First-principles data

We ran r²SCAN on HSE06 geometries on a copper dopant on a hafnium site in monoclinic HfO2 (charge -1, spin 1, about C1 symmetry, nucleus: O with 3 Hf at 2.11 to 2.21 Å and 1 Cu at 2.31 Å, 2.31 Å from the atom with the most spin) (remark: the ground state is unsure) and found that its ¹⁷O quadrupolar coupling constant C_Q is -1.43 MHz and its spin density integrated over the atom's Voronoi cell is 0.070 electrons.
We ran r²SCAN on HSE06 geometries on a defect pair of a carbon dopant on a silicon site and a copper interstitial defect in α-quartz SiO2 (P3_221) (charge +2, spin 1/2, about C1 symmetry, nucleus: O with 2 Si at 1.65 to 1.68 Å and 1 Cu at 2.14 Å, 2.14 Å from the atom with the most spin) and found that its ¹⁷O quadrupolar coupling constant C_Q is 4.59 MHz and its spin density integrated over the atom's Voronoi cell is 0.081 electrons.